When D022 Al₃Nb is calculated with PET-OMAD-S (machine-learned potential), the shear modulus (Hill average) is 85.34 GPa, the Young's modulus (Hill average) is 205.1 GPa, the elastic constant C11 is 211.2 GPa, the elastic constant C12 is 104.9 GPa, the elastic constant C13 is 35.81 GPa and the elastic constant C33 is 256.2 GPa.
When Ga₂AsN (#115) is calculated with PBEsol, the shear modulus (Hill average) is 49.30 GPa, the Young's modulus (Hill average) is 127.9 GPa, the elastic constant C11 is 160.4 GPa, the elastic constant C12 is 76.00 GPa, the elastic constant C13 is 81.30 GPa and the elastic constant C33 is 146.4 GPa.